Calculated properties

With HISS, we obtain for Ba2Al3FeO8 [P3, No. 143] a largest spin moment on one atom of 3.999 μB.

With r²SCAN, we obtain for Rb2K2AgAuP2 [Pm, No. 6] (biaxially strained by -1.5% in the (010) plane) a volume of 29.2 Å³/atom.